| Crystal | Case | Theory | Remark | Distance from Ar to the nearest host atom [Å] | Coordination number of Ar |
|---|---|---|---|---|---|
| added argon atom in amorphous TiSi | cell-averaged, highest barrier point of the easiest cell-spanning diffusion path | DFT-r2SCAN | a learned potential made the glass | 2.31 | 4 |